At the r²SCAN level, Cu substituting for Pd in L11 PdAg (space group R-3m) (1 in 16) shows an energy of substitution of 0.2 eV.
According to r²SCAN+D3(BJ)-ATM, Ac1 H1 O2 (space group P2₁/m) (remark: doubtful: it includes the strain energy of another functional's geometry) has a heat of formation of -2.8 eV per atom.
At the RS-DDH level, ordered Ga₀.₅Al₀.₅Se₀.₈₇₅S₀.₁₂₅ (space group P3m1) shows a theoretical largest spacing between adjacent energy levels near the Fermi level of 2.046 eV and a theoretical energy separation between the highest filled and lowest empty states of 2.046 eV.
According to PBEsol+D3, the (010) facet of Ga2 In1 P2 Sb1 (space group Cm) (thickness t = 8.2 Å) has an electron affinity χ of 4.0 eV.
According to GGA-PBEsol, Sc2 Y1 Zn1 (space group P4/mmm) has a DOS within ~0.4 eV of EF of 1.264 states/eV per atom.
At the GGA-PBEsol level, the (110) facet of Cu1 Hf5 Rh4 (space group P4/mmm) (thickness t = 6.9 Å) shows a specific surface energy of 1.8 J/m2.
At the LDA level, a neutral S antisite on the Te site (S_Te) in ordered In₀.₇₅Ga₀.₂₅Te₀.₂₅S₀.₇₅ (space group Pm) (pure-element reservoirs, 32-atom supercell) (remark: doubtful: it includes the strain energy of another functional's geometry) shows a formation enthalpy of -0.7 eV.
At the HSE06 level, the neutral Rh self-interstitial (Rhᵢ) in La3 Pt7 Rh2 (space group C2/m) (pure-element reservoirs, 36-atom supercell) (remark: doubtful: it includes the strain energy of another functional's geometry) shows a formation enthalpy of 1.7 eV.
According to r²SCAN+SOC, a neutral Pd antisite on the Ge site (Pd_Ge) (next to 2 Ge, 1 Mo and 5 Pd) in Ge3 Mo1 Pd2 (space group Pmc2₁) (pure-element reservoirs, 24-atom supercell) (remark: doubtful: it includes the strain energy of another functional's geometry) has a formation enthalpy of 1.4 eV.
According to TASK, the (010) surface of Sc6Sb3AsSe2 (space group C2/m) (5.9 Å film) has a work function of 3.3 eV.
At the HSE06 level, the (010) facet of C1 Si5 Sn2 (space group Cm) (thickness t = 9.6 Å) (remark: doubtful: it includes the strain energy of another functional's geometry) shows a specific surface energy of 1.2 J/m2.
At the r²SCAN level, the (112̄0) facet of Fe1 La2 O6 Sn1 (space group R3̄) (thickness t = 11.6 Å) (remark: not the ground state) shows an ionisation energy of 5.1 eV.
According to r²SCAN, a neutral Hf vacancy defect (Vac_Hf) (site 2 of 2) in ordered Hf₂CSi₀.₅Ge₀.₅ (space group P6̄m2) (supercell size: 32 atoms) has an average outward movement of the atoms coordinating the defect site of 0.117 angstrom and a largest host-atom relaxation distance of 0.118 angstrom.
According to r²SCAN, a Zn-for-Al substitution (Zn_Al) (site 9 of 9) in Ag1 Al9 Cu1 Pt1 (space group P4mm) (site fraction 1/36) has a DOS within ~0.4 eV of EF of 0.282 states/eV per atom.
According to GGA-PBEsol, the (110) facet of In5 Sc4 Ti1 (space group P4/mmm) (thickness t = 8.8 Å) has a work function of 3.8 eV.
According to r²SCAN, a Mn-for-Cu substitution (Mn_Cu) in Cu1 Ni1 Ru2 (space group P4/mmm) (site fraction 1/9) (remark: doubtful: the cells may be in different spin or electronic states, so their differences needn't come from the stated change) has an energy of substitution of -1.0 eV.
According to r²SCAN+rVV10, a neutral Ni vacancy defect (Vac_Ni) in Ag1 F8 Ga1 Ni2 (space group Cmmm) (pure-element reservoirs, 24-atom supercell) (remark: doubtful: it includes the strain energy of another functional's geometry) has a formation enthalpy of 3.4 eV.
According to r²SCAN, an Al-for-Si substitution (Al_Si) (next to 6 Mo, 3 Si and 1 Ti) in Mo4 Si5 Ti2 (space group C2/c) (site fraction 1/20) has a length of lattice vector a of 9.226 angstrom, a b of 16.39 angstrom, a unit-cell edge length c of 5.033 angstrom, an average nearest-neighbor distance at the 10-coordinate dopant site of 2.673 angstrom and a per-atom volume change ΔV/V0 of 0.377 %.
At the r²SCAN level, La5 Sn1 Te4 (space group I4/m) shows a length of lattice vector a of 10.32 angstrom and a unit-cell edge length c of 6.514 angstrom.
At the r²SCAN level, a Nb-for-Ge substitution (Nb_Ge) in Ge1 La2 Mg1 O6 (space group R3̄) (site fraction 1/4) shows an energy of substitution of -1.9 eV.
According to HSE06, the (110) facet of Mo1 Sn1 Ti1 (space group I4/mmm) (thickness t = 4.4 Å) (remark: doubtful: it includes the strain energy of another functional's geometry) has a specific surface energy of 1.7 J/m2.
According to r²SCAN, Co11 Pb1 Si4 (space group Pm3̄m) (remark: doubtful) has an orbital moment m_orb of the most strongly magnetic element of 0.043 Bohr magnetons.
According to GGA-PBEsol, a Sn-for-Pt substitution (Sn_Pt) in In7 Pt3 (space group Im3̄m) (site fraction 1/12) has an energy of substitution of 2.3 eV.
According to GGA-PBEsol, the (112̄0) facet of Co2 Fe2 Ni1 Pt1 (space group P3̄m1) (thickness t = 8.1 Å) has a work function of 5.1 eV.